Simulation summary

r2SCAN meta-GGA gives Ba25PbF54 [Imm2, No. 44] a formation energy of -4.04 eV per atom.
r2SCAN meta-GGA gives Zr9SiTe15 [P3m1] a formation energy of -0.96 eV per atom.
r2SCAN meta-GGA gives HfRhAs [P63mc, No. 186] a bulk modulus B of 160 GPa.
r2SCAN meta-GGA predicts that the (110) surface of Lu2NiSi6 [C2/m] (no spin) has a surface energy per unit area of 1.61 J/m2.
r2SCAN+U gives CuMnO2 [C2/m, No. 12] a shear modulus G of 45 GPa and an elastic modulus (E) of 122 GPa.
r2SCAN meta-GGA predicts that W2O7 [I-4, No. 82] (remark: without LO-TO splitting) has a highest-frequency Γ mode without LO–TO splitting of 1611 1/cm.
a learned potential, on slabs that it relaxed and DFT didn't gives Ca4IrSn12 [Im-3m] (face: (1 0 0)) an area-weighted surface energy of the Wulff shape (MLIP-relaxed slabs, no DFT relaxation) of 0.63 J/m2, a relative area of the predominant {hkl} family on the equilibrium crystal shape (ECS), from MLIP-optimized slabs without DFT reoptimization of 45 %, a Wulff shape flatness (MLIP-relaxed slabs, no DFT relaxation) of 1, an equilibrium morphology elongation (slabs optimised with an ML potential, not with DFT) of 1, a Wulff shape sphericity (MLIP-relaxed slabs, no DFT relaxation) of 0.98 and an A({100})/A_total in the Wulff construction (slabs relaxed by MLIP only, not DFT) of 20 %.
r2SCAN meta-GGA predicts that MgInF5 [P-1, No. 2] has a volume per atom of 13.8 Å3/atom.
r2SCAN meta-GGA gives Mo3NiPt2 [Cmmm, No. 65] a maximum atomic magnetic moment μ_max of 0.40 Bohr magnetons, a magnetization of 0.07 T, a magnitude of the spin polarization at the Fermi level of 4 % and a ferromagnetic stabilization energy relative to the lowest competing magnetic order of 8 meV per magnetic atom.
r2SCAN meta-GGA predicts that HfPd7 [Fm-3m, No. 225] has a bulk modulus B of 187 GPa.
HSE06 hybrid DFT predicts that Si12B4C15 [I-43m, No. 217] has a computed band-gap energy of 0.66 eV.
r2SCAN meta-GGA predicts that CoSc9Ga2Ta3Nb9O48 [P2, No. 3] has an O vacancy formation energy E_vac at the surface of 2.82 eV.